{"formula": "Ni7CoSi3Ge", "sg": "Pm", "xc": "PBEsol", "shortest Co–X distance (X in the first shell) [Å]": 2.269, "longest Co bond length in the first coordination shell [Å]": 2.695}
{"formula": "Co2Ni2Al3", "sg": "R-3m", "case": "+1.2% biaxial strain in the (0001) plane", "xc": "PBEsol", "remark": "doubtful", "shortest Co–X distance (X in the first shell) [Å]": 2.450}
{"formula": "Al10Co3PtRh", "sg": "Pm", "xc": "PBEsol", "shortest Co–X distance (X in the first shell) [Å]": 2.382, "longest Co bond length in the first coordination shell [Å]": 2.698}
{"formula": "NiPdCo2Ge4", "sg": "Pm", "xc": "PBEsol", "shortest Co–X distance (X in the first shell) [Å]": 2.269, "longest Co bond length in the first coordination shell [Å]": 2.866}
{"formula": "Al3CuCo2Ru2", "sg": "P2/m", "xc": "PBE", "shortest Co–X distance (X in the first shell) [Å]": 2.496, "longest Co bond length in the first coordination shell [Å]": 2.546}
{"formula": "RuCoNi2Si8", "sg": "Cm", "xc": "PBEsol", "shortest Co–X distance (X in the first shell) [Å]": 2.289, "longest Co bond length in the first coordination shell [Å]": 2.337}